r2SCAN+D4 run on In₂BaTe₄ [P4/nbm, no. 125], neutral Te vacancy, 28-atom cell, from the pure elements (remark: doubtful: it includes the strain energy of another functional's geometry) finished: formation enthalpy = 2.12 eV